Computed values

[DFT-r2SCAN] Pd3VS4 [#215]: wavelength of the dip in reflectivity = 490 nm, reflectance at the dip = 26 %
[DFT-r2SCAN] Na2LiVO4 [#31]: shortest V–O distance = 1.70 Å, shortest Li–O distance = 1.92 Å, shortest Na–O distance = 2.24 Å
[DFT-r2SCAN] Pt2SbS4 [#88] (remark: metallic, and in good metals electrons carry most of the heat): Pugh ratio (K/G) = 2.36, longitudinal sound velocity vL = 4.25 km s⁻¹, shear-wave speed cs = 2.21 km s⁻¹, Debye-averaged speed of sound = 2.47 km s⁻¹, θ_Debye = 275 K, minimum lattice thermal conductivity = 0.67 W/m·K
[DFT-r2SCAN] BaNi4Sb12 [#204]: electronic DOS at the Fermi energy = 0.67 per eV per atom
[DFT-r2SCAN] BaCaPt8B2 [P6/mmm]: product of resistivity and electron mean free path along the least favourable axis = 25.0 ×10⁻¹⁶ Ω m²
[DFT-r2SCAN] YCrOTe2 [C2/m]: total magnetic moment per atom = 0.62 μ_B/atom
[r²SCAN+U] Sr2CrWO6 [I4/mmm]: modulus of the chromium nuclear quadrupole coupling e²Qq/h = 4.16 MHz, frequency of the uppermost Cr NQR line = 2.08 MHz, Vzz(W) = 7.83 ×10²¹ V/m², tungsten electric field gradient (EFG) asymmetry parameter = 0.00
[DFT-r2SCAN] BaSr2H6 [Immm]: hull distance = 43 meV per atom, cohesive energy (E_coh) = 2.79 eV atom⁻¹, ρ = 3.24 g/cm³
[DFT-r2SCAN] CsB9H14 [#2]: electron effective mass in a direction tilted 6 degrees from the a axis = 1.7 m_0, electron effective mass along a direction 18° from [01−1] = 6.2 m_0, electron effective mass along a direction 14° from [011] = 18 m_0
[DFT-r2SCAN] CeNpS3 [#62]: effective hole mass parallel to b = 44 m_0
[DFT-r2SCAN] PtAlTaO6 [P42nm]: computed bandgap = 1.48 eV
[DFT-r2SCAN] V2Ir3Zn [#123]: atomic volume = 13.8 A^3/atom
[DFT-r2SCAN] ScFe3B2 [P6/mmm]: imaginary dielectric function ε2 (interband only) at 3 eV = 12, imaginary dielectric function ε2 (interband only) at 5 eV = 9.1
[r²SCAN+rVV10 shifted to the HSE06 gap] ordered Cs1.5Rb0.5ZnCl4 [#164]: static refractive index n(0) = 1.61, ε∞ = 2.60, real refractive index (589 nm) = 1.63, Δn(λ → ∞) = 0.033, birefringence Δn at 589 nm = 0.035, Abbe's number = 48
[r²SCAN+rVV10] KHg2F8 [#12]: effective mass of electrons in the layer plane = 18 m_0, electron DOS mass mde = 11 m_0, CB effective density of states at 300 K = 9.3e+20 cm⁻³, energy separation to the next conduction band of the same spin = 0.30 eV, hole effective mass = 13 m_0, hole effective mass parallel to the layers = 10 m_0
[r²SCAN shifted to the HSE06 gap] Lu3PO3 [C2/m]: static refractive index n(0) = 2.55, ε∞ = 6.52, real refractive index (589 nm) = 2.82, Δn(λ → ∞) = 0.371, birefringence Δn at 589 nm = 0.720, direct absorption edge (α = 1 μm⁻¹) = 2.40 eV